Simulation summary

When a Zn-for-Si substitution in 3C-SiC (neutral charge state, spin magnetic moment 2 μ<sub>B</sub>) is calculated with HSE06 (partly with r2SCAN force constants) + T-matrix (remark: not checked against measurements; leaves out scattering by the defect's spin or reorientation; rough, as its spin state depends on the k-points), the lowest phonon scattering resonance frequency (sharp or broad) from phase-shift analysis is 4.0 THz.
When C on Mg's site in MgO (Fm-3m) (charge -2, 2 unpaired electrons, C relaxed off the site, like an interstitial beside a vacancy) is calculated with r2SCAN + T-matrix (remark: not checked against measurements; the defect's scattering is probably a little low; a charged defect's resonance can depend on the cell's size; leaves out scattering by the defect's spin or reorientation), the lowest phonon scattering resonance frequency (sharp or broad) from phase-shift analysis is 3.0 THz.
When Na on Ga's site in ZnInGaO4 (R3m) (ordered model, charge -2) is calculated with PBEsol (partly with r2SCAN force constants) + T-matrix (remark: not checked against measurements; the defect's scattering is probably a little low; a charged defect's resonance can depend on the cell's size; the real, disordered material conducts heat much less well), the lowest phonon scattering resonance frequency (sharp or broad) from phase-shift analysis is 2.1 THz.
When Y on a lattice site in cubic diamond (C) (charge-neutral, 1 unpaired spin) is calculated with r2SCAN + T-matrix (remark: not checked against measurements; leaves out scattering by the defect's spin or reorientation; rough, as a distortion around the defect is nearly unstable), the lowest phonon scattering resonance frequency (sharp or broad) from phase-shift analysis is 2.1 THz.
We ran HSE06 (partly with r2SCAN force constants) + T-matrix on a Ga-for-Be substitution in wurtzite BeO (charge state -1) (remark: not checked against measurements; the defect's scattering is probably a little low; a charged defect's resonance can depend on the cell's size) and found that its lowest phonon scattering resonance frequency (sharp or broad) from phase-shift analysis is 3.2 THz.
When an Y-for-Si substitution in zinc-blende GeSi (No. 216) (ordered supercell, defect charge +1, Y displaced from the lattice site after relaxation) is calculated with r2SCAN + T-matrix (remark: not checked against measurements; rough, as its electronic state depends on the k-points; the real, disordered material conducts heat much less well; sensitive to a small gap between the defect's levels), the lowest phonon scattering resonance frequency (sharp or broad) from phase-shift analysis is 1.4 THz.
We ran PBEsol (partly with r2SCAN force constants) + T-matrix on In on Al's site in wurtzite AlN (P63mc) (neutral) (remark: not checked against measurements) and found that its lowest phonon scattering resonance frequency (sharp or broad) from phase-shift analysis is 3.8 THz.
When an Ar interstitial defect in Si-I (charge state q = 0) is calculated with PBEsol (partly with r2SCAN force constants) + T-matrix (remark: not checked against measurements), the lowest phonon scattering resonance frequency (sharp or broad) from phase-shift analysis is 6.3 THz.
When a P-for-O substitution in sapphire (Al<sub>2</sub>O<sub>3</sub>) (q = +5, off-site relaxation to a geometry resembling P_i + neighboring vacancy) is calculated with PBEsol (partly with r2SCAN force constants) + T-matrix (remark: not checked against measurements; the defect's scattering is probably a little low; a charged defect's resonance can depend on the cell's size), the lowest phonon scattering resonance frequency (sharp or broad) from phase-shift analysis is 3.3 THz.
We ran r2SCAN + T-matrix on a H interstitial defect in ZnTe (No. 216) (charge state -1) (remark: not checked against measurements; the defect's scattering is probably a little low; a charged defect's resonance can depend on the cell's size; rough, as an atom is too loosely held to be harmonic) and found that its lowest phonon scattering resonance frequency (sharp or broad) from phase-shift analysis is 0.88 THz.
We ran r2SCAN + T-matrix on interstitial O in cubic BAs (F-43m) (neutral) (remark: not checked against measurements; rough, as an atom is too loosely held to be harmonic) and found that its lowest phonon scattering resonance frequency (sharp or broad) from phase-shift analysis is 1.5 THz.
When a Bi-for-P substitution in zinc-blende InP (No. 216) (charge state q = 0) is calculated with r2SCAN + T-matrix (remark: not checked against measurements), the lowest phonon scattering resonance frequency (sharp or broad) from phase-shift analysis is 1.3 THz.
We ran PBEsol (partly with r2SCAN force constants) + T-matrix on nitrogen vacancies in zinc-blende BN (charge state +3) (remark: not checked against measurements; the defect's scattering is probably a little low; a charged defect's resonance can depend on the cell's size; a lower structure may have been missed; this charge state may not be the stable one) and found that its lowest phonon scattering resonance frequency (sharp or broad) from phase-shift analysis is 18 THz.
We ran r2SCAN + T-matrix on interstitial C in beta-Si3N4 (P63/m) (charge -2) (remark: not checked against measurements; the defect's scattering is probably a little low; a charged defect's resonance can depend on the cell's size; this method makes the pure crystal's conductivity far too high) and found that its lowest phonon scattering resonance frequency (sharp or broad) from phase-shift analysis is 5.2 THz.
When a Cu interstitial defect in zinc-blende BP (charge state +1) is calculated with PBEsol (partly with r2SCAN force constants) + T-matrix (remark: not checked against measurements), the lowest phonon scattering resonance frequency (sharp or broad) from phase-shift analysis is 3.8 THz.
We ran HSE06 (partly with r2SCAN force constants) + T-matrix on an Au-for-Ga substitution in beta-Ga<sub>2</sub>O<sub>3</sub> (uncharged, at the octahedral gallium position) (remark: not checked against measurements) and found that its lowest phonon scattering resonance frequency (sharp or broad) from phase-shift analysis is 3.2 THz.